{"compound": "Ge2SbTe4 (0 0 1)", "space_group": "#12", "system": "top layer Te, then Ge", "method": "r2SCAN+rVV10", "out-of-plane displacement of outer tellurium atoms (positive away from the slab centre) [angstrom]": 0.16}
{"compound": "Ga(IO3)3", "space_group": "#173", "system": "point defect Cl_{O}, site 6c at 0.05 0.22 0.89, in equilibrium with the phases into which the crystal would decompose", "method": "r2SCAN with HSE06 band edges", "formation energy ΔE_f with the Fermi level at the center of the bandgap [eV]": 2.29}
{"compound": "MnCo3Ga2", "space_group": "P-3m1", "system": "(0001) surface, ending in half a plane of Ga over Co and Ga", "method": "r2SCAN meta-GGA", "work function Φ [eV]": 4.61}
{"compound": "La2O2(SO4)", "space_group": "C2/c", "system": "N on O's site, site 8f at 0.09 0.37 0.79, in the growth that favours it most", "method": "r2SCAN with HSE06 band edges", "formation energy ΔE_f with the Fermi level at the center of the bandgap [eV]": 1.94}
{"compound": "CuAu-ordered Ga2SbAs", "space_group": "P-4m2", "system": "(112) surface, ending in Ga2SbAs over Ga2SbAs, from the bulk band edges", "method": "HSE06 hybrid DFT", "ionization potential (IP) [eV]": 4.90}
{"compound": "antiperovskite Ti3AlC", "system": "aluminum–titanium anti-site defect pair, charge: 0", "method": "r2SCAN meta-GGA", "energy cost of swapping two nearby atoms [eV]": 2.40}
{"compound": "Ge2TeS", "space_group": "P21/m", "system": "Ge and Te on each other's sites, charge: 0", "method": "r2SCAN meta-GGA", "remark": "Another defect let the crystal relax to a form that is 6 meV per atom lower, so the crystal is unstable at 0 K", "energy cost of swapping two nearby atoms [eV]": 1.46}
{"compound": "La3In5 (1 1 0)", "space_group": "#63", "system": "top layer a half-occupied layer of In, then La", "method": "r2SCAN meta-GGA", "direction-averaged surface stress (tensile positive) [N/m]": 0.7}